Computed values

## aqueous [Zn(C2H7O7P2)(H2O)4]⁺, octahedral, singlet, ligand bound by 2 phosphoryl O, protonated at alcohol O and phosphoryl O ×3; ligand, in any protonation state: 1-hydroxyethane-1,1-diphosphonate
B3LYP-D4/C-PCM with no outer waters results
shortest bond length from Zn to the ligand's phosphoryl O: 2.070 Å
longest bond length from Zn to the ligand's phosphoryl O: 2.139 Å
min. Zn–water bond length: 2.113 Å
longest Zn–water bond distance: 2.223 Å

## aqueous-phase [Zn(H₂PO₄)₂(H₂O)₃], trigonal bipyramidal, singlet, ligand bound by 2 phosphoryl O, protonated at phosphoryl O ×4; ligand, in any protonation state: phosphate
B3LYP-D4/C-PCM with no outer waters results
shortest bond length from Zn to the ligand's phosphoryl O: 1.985 Å
longest bond length from Zn to the ligand's phosphoryl O: 2.002 Å
min. Zn–water bond length: 2.062 Å
longest Zn–water bond distance: 2.159 Å